With r2SCAN, we obtain for CdHg2Se3 [Imm2] a net spin moment of 0.00 μ_B/atom.
Calculations on AlNb6Sn [Pm-3] with r2SCAN yield a ΔEf of -0.22 eV/atom.
Calculations on AgNi2Pr2 [Cmmm] with r2SCAN (remark: 4f moments left out) yield a net spin moment of 0.00 μ_B/atom.
With r²SCAN+rVV10, we obtain for AgAu7 [Fm-3m] a net spin moment of 0.00 μ_B/atom.
Calculations on CuGe2Nd3 [Pnma] with r2SCAN yield a ΔEf of -0.77 eV/atom.
With r²SCAN+rVV10, we obtain for the (131) surface of MoTcTi [Cmcm] a vacuum work function of 4.62 eV.
With r²SCAN+rVV10, we obtain for ErInO3 [P63cm] a CB to CB+1 separation ΔE at the CBM k-point of 1.19 eV, a minimum energy spacing between the highest and second-highest valence bands near the band edge of 0.00 eV, a minimum eigenvalue of the hole effective-mass tensor of 1.45 m0, a largest principal effective mass of holes of 3.61 m0, an energy separation between the VBM and the opposite-spin valence band edge of 0.00 eV and a splitting between the top two valence bands at the VBM of 0.12 eV.
Calculations on Al2Te2Se [Cc] with r²SCAN+rVV10 yield an average volume per atom of 29.9 Å^3/atom.
Calculations on the (10-2) surface of BiSb3Se6 [P21/m] (slab: large) with learned potential, on a structure that it relaxed and DFT didn't yield an adsorption energy of CO predicted by a machine-learned interatomic potential on its own optimized structure, with no DFT optimization of -0.15 eV.
With r2SCAN, we obtain for the (112) surface of Ga2PdTm [Cmcm] a vacuum work function of 4.09 eV.
With r2SCAN, we obtain for MoO4Sc [P-1] a weighted surface energy of the Wulff shape of 0.975 J/m^2, a percentage of total facet area from the dominant form in the equilibrium morphology of 21 %, an ECS flatness of 1.12, an elongation of the Wulff shape of 1.31, a sphericity of the equilibrium crystal shape of 0.91 and an energy of formation of a 5 nm nanocrystal of -2.716 eV/atom.
With r²SCAN+rVV10, we obtain for AuCl3Cs4 [Cmmm] a ΔEf of -1.78 eV/atom.
Calculations on Co16GaRu47 [Cm] with r2SCAN yield a maximum local magnetic moment of 1.37 Bohr magnetons, a magnetisation μ0M of 0.00 T and a magnitude of the spin polarization at the Fermi level of 0.00 %.
Calculations on ordered Mg0.2Zn0.8O [Cmc21] with r2SCAN yield a crystallographic density Dx of 5.14 g/cm^3, a decomposition energy (negative if stable) of 20 meV/atom and an E_coh of 4.06 eV/atom.
Calculations on LiGeSbSe3 [P3m1] with HSE06 yield a calculated smallest direct band-gap energy Eg,dir of 0.97 eV and a calculated electronic band gap Eg with SOC included of 0.82 eV.
With the study of a defect (r²SCAN, against HSE06's band edges, with one trapped carrier's self-interaction removed), we obtain for Ag_{In} in ordered In0.25Al0.75N [Cm] an E_form (mid-gap Fermi level, growth conditions favoring the defect) of 4.32 eV.
With r²SCAN+rVV10, we obtain for BaPt2 [Fd-3m] a net spin moment of 0.00 μ_B/atom.
With r2SCAN, we obtain for Mo16O44Y [R-3] (remark: the magnetic order is undecided) a net spin moment of 0.02 μ_B/atom.
Calculations on V_{O}⁰ in Ba4Hf3O10 [I4/mmm] with r2SCAN yield a vacancy-induced change in total magnetic moment of 0.00 Bohr magnetons.
With r2SCAN, we obtain for AlFeHf [Cmcm] a maximum local magnetic moment of 2.40 Bohr magnetons, a magnetisation μ0M of 0.36 T, a magnitude of the spin polarization at the Fermi level of 5 % and an energy gain of the FM state over the most stable alternative spin configuration of 6 meV per magnetic atom.
With r²SCAN+rVV10, we obtain for the (230) surface of Na2ZnSnO4 [Pc] (remark: perhaps lowered by a distortion) a γ_surf of 0.84 J/m^2.
Calculations on the (110) surface of CaNi7O12 [Im-3] with r2SCAN yield a γ_surf of 1.63 J/m^2.
With HSE06, we obtain for BaGeN2 [Cmce] a calculated smallest direct band-gap energy Eg,dir of 3.41 eV and a calculated electronic band gap Eg with SOC included of 3.41 eV.
With r2SCAN, we obtain for the (001) surface of Hf3N5Th [Cmcm] a γ_surf of 1.89 J/m^2.